[PBE] fluorite-type CoSi2 (Fm-3m): density of electronic states g(E) within roughly 0.4 eV on either side of the Fermi level = 0.379 states/eV per atom
[PBE] NbSiC2 (P3m1), neutral Nb vacancy (site 2 of 2), 32-atom cell: density of electronic states g(E) within roughly 0.4 eV on either side of the Fermi level = 0.274 states/eV per atom
[r2SCAN] Ag5InSn2 (Pmm2), point defect Ga_Sn (site 2 of 2), 12.5% Ga: density of electronic states g(E) within roughly 0.4 eV on either side of the Fermi level = 0.279 states/eV per atom
[PBE+D3(BJ)] Ba7Ga4As9 (Pmmn), point defect Sr_Ba (10-fold site), 1 in 14: density of electronic states g(E) within roughly 0.4 eV on either side of the Fermi level = 0.080 states/eV per atom
[LDA] TiSnSe2Te2 (Pm), neutral point defect V_Se (next to 2 Sn and 1 Ti), 24-atom cell: density of electronic states g(E) within roughly 0.4 eV on either side of the Fermi level = 0.496 states/eV per atom
[r2SCAN] L12 LaSn3 (Pm-3m), Ce substituting for La, 1 in 8: density of electronic states g(E) within roughly 0.4 eV on either side of the Fermi level = 0.660 states/eV per atom
[r2SCAN] Si2CGe (P3m1), neutral point defect Si_Ge (site 2 of 2), 32-atom cell: density of electronic states g(E) within roughly 0.4 eV on either side of the Fermi level = 0.119 states/eV per atom
[PBEsol] Ti2GaAs3 (P-6m2): density of electronic states g(E) within roughly 0.4 eV on either side of the Fermi level = 0.602 states/eV per atom
[LDA] GeSi7 (R3), point defect P_Si (site 1 of 3), under -1.5% of biaxial strain in the (0001) plane ({111} on the underlying cubic axes), 1 in 28: density of electronic states g(E) within roughly 0.4 eV on either side of the Fermi level = 0.194 states/eV per atom
[WC] LiYHfZr (P3m1), point defect Ta_Hf, 25% Ta: density of electronic states g(E) within roughly 0.4 eV on either side of the Fermi level = 1.057 states/eV per atom
[PBE+D3(BJ)] TaSnS2Se2 (P3m1), point defect Cl_Se (next to 3 Ta), 5.56% Cl: density of electronic states g(E) within roughly 0.4 eV on either side of the Fermi level = 0.233 states/eV per atom
[LDA] TeSe (P4/mmm): density of electronic states g(E) within roughly 0.4 eV on either side of the Fermi level = 0.586 states/eV per atom
[PBEsol] TaMoC2 (Imm2), W substituting for Ta, 25% W: density of electronic states g(E) within roughly 0.4 eV on either side of the Fermi level = 0.445 states/eV per atom
[PBEsol] Ge3C (P3m1), neutral C vacancy, 36-atom cell: density of electronic states g(E) within roughly 0.4 eV on either side of the Fermi level = 0.197 states/eV per atom
[PBE] ScRuP (P-62m), neutral point defect V_Ru, 27-atom cell: density of electronic states g(E) within roughly 0.4 eV on either side of the Fermi level = 0.357 states/eV per atom
[PBE] CsOs2O6 (I4_1/amd), point defect H_O, 1 in 24 (remark: doubtful: the average over energy may be far from the value at the Fermi level itself, and can even change the other way): density of electronic states g(E) within roughly 0.4 eV on either side of the Fermi level = 0.550 states/eV per atom
[PBEsol] CaAl2Si2 (P-3m1), point defect Ga_Si, 16.7% Ga: density of electronic states g(E) within roughly 0.4 eV on either side of the Fermi level = 0.241 states/eV per atom
[r2SCAN] CsO2 (I4/mmm), S substituting for O, under -2% of biaxial strain in the (001) plane, 1 in 16: density of electronic states g(E) within roughly 0.4 eV on either side of the Fermi level = 1.167 states/eV per atom
[PBEsol] Hf2TiC3 (P2/m), V substituting for Ti, 1 in 4: density of electronic states g(E) within roughly 0.4 eV on either side of the Fermi level = 0.201 states/eV per atom
[PBE] La3Sn (Pm-3m), point defect Bi_Sn, 1 in 8: density of electronic states g(E) within roughly 0.4 eV on either side of the Fermi level = 1.201 states/eV per atom
[PBEsol] AuAg12In3 (Pmmm): density of electronic states g(E) within roughly 0.4 eV on either side of the Fermi level = 0.291 states/eV per atom
[PBEsol] Ru4Rh (P63/mmc): density of electronic states g(E) within roughly 0.4 eV on either side of the Fermi level = 0.973 states/eV per atom
[PBEsol] Sr2CaTa3O9 (P4/mmm), neutral O vacancy (site 1 of 4), 30-atom cell: density of electronic states g(E) within roughly 0.4 eV on either side of the Fermi level = 0.274 states/eV per atom
[PBE] MoSi3C4 (Cm), point defect Ga_Si (site 5 of 6), 1 in 12: density of electronic states g(E) within roughly 0.4 eV on either side of the Fermi level = 0.233 states/eV per atom
[PBE] Sr2Pd4As2SbP (P4mm): density of electronic states g(E) within roughly 0.4 eV on either side of the Fermi level = 0.427 states/eV per atom
[PBE] CaCu5-type LaCu5 (P6/mmm), Au substituting for Cu (8-fold site), 10% Au: density of electronic states g(E) within roughly 0.4 eV on either side of the Fermi level = 0.590 states/eV per atom
[PBEsol] AgCuAs2Te2 (Pmn2_1), point defect Br_Te (next to 3 Ag and 1 As), 1 in 8: density of electronic states g(E) within roughly 0.4 eV on either side of the Fermi level = 0.306 states/eV per atom
[PBEsol] Fe2AlO4 spinel, point defect Pb_Al, 1 in 4 (remark: doubtful): density of electronic states g(E) within roughly 0.4 eV on either side of the Fermi level = 0.552 states/eV per atom
[GFN1-xTB (tight binding)] ZrTiSe4, point defect Nb_Ti in a sheet, 25% Nb (remark: doubtful: the average over energy may be far from the value at the Fermi level itself, and can even change the other way): density of electronic states g(E) within roughly 0.4 eV on either side of the Fermi level = 0.907 states/eV per atom
[WC] FeCoSi (P-3m1), under -1.2% of biaxial strain in the (0001) plane (on the ordered crystal's own axes): density of electronic states g(E) within roughly 0.4 eV on either side of the Fermi level = 0.681 states/eV per atom, spin polarization near the Fermi level = -15.19 %, maximum site-projected spin moment = 2.636 μB
[LAK] LaIr3B2 (P6/mmm), point defect Ba_La, 25% Ba: density of electronic states g(E) within roughly 0.4 eV on either side of the Fermi level = 0.206 states/eV per atom
[r2SCAN] rock-salt titanium mononitride (Fm-3m), point defect S_N, 25% S: density of electronic states g(E) within roughly 0.4 eV on either side of the Fermi level = 0.565 states/eV per atom